First-principles data

- ordered Fe3Ge0.5Si0.5 [P4/mmm, #123], neutral C interstitial (C_i), 32-site supercell, all Δμ = 0 relative to the elemental phases: PBEsol formation energy 0.2 eV
- Sn5S6Se4 [P-3m1], neutral S vacancy (site 2 of 3), 45-atom cell, from the pure elements: r²SCAN+D3(BJ) formation energy 1.8 eV
- AuSr4Zn3 [Pmm2, #25], neutral Zn monovacancy (VZn) (site 3 of 3), 32-site supercell, all Δμ = 0 relative to the elemental phases: r²SCAN formation energy 0.7 eV
- Cu5MgSc6 [Cmmm, #65], neutral Cu monovacancy (VCu) (site 3 of 3), 36-site supercell, all Δμ = 0 relative to the elemental phases: r²SCAN formation energy 1.1 eV
- ordered Sc0.25In0.5Al0.25N [R-3m, #166], neutral O interstitial (O_i), 32-site supercell, all Δμ = 0 relative to the elemental phases: vdW-DF (remark: doubtful: it includes the strain energy of another functional's geometry) formation energy 1.1 eV
- GeSi6Sn5 [Cm, #8], neutral Si monovacancy (VSi) (site 4 of 6), 36-site supercell, all Δμ = 0 relative to the elemental phases: r²SCAN+rVV10 formation energy 0.8 eV
- MgGaAlO4 [C2/m], neutral Ga vacancy, 42-atom cell, from the pure elements: PBEsol+D3(BJ) (remark: doubtful: it includes the strain energy of another functional's geometry) formation energy 8.9 eV
- Au4InZn3 [P4/mmm, #123], neutral Zn monovacancy (VZn) (site 1 of 3), 32-site supercell, all Δμ = 0 relative to the elemental phases: AM05 (remark: doubtful: it includes the strain energy of another functional's geometry) formation energy 0.6 eV
- W3MoS6Te2 [P3m1], neutral S vacancy (site 2 of 6), 36-atom cell, from the pure elements: r²SCAN+D3(BJ) formation energy 3.9 eV
- C3Nb2Ta3Ti [P3m1, #156], neutral Ti monovacancy (VTi), 36-site supercell, all Δμ = 0 relative to the elemental phases: PBEsol formation energy 5.3 eV
- ordered GeS0.25Se0.25Te0.5 [R3m, #160], neutral antisite Ge on the Se sublattice (GeSe), 32-site supercell, all Δμ = 0 relative to the elemental phases: PBEsol (remark: doubtful) formation energy 1.3 eV
- Ti6PtSn [Pm-3], neutral Pt vacancy, 32-atom cell, from the pure elements: r²SCAN formation energy 5.7 eV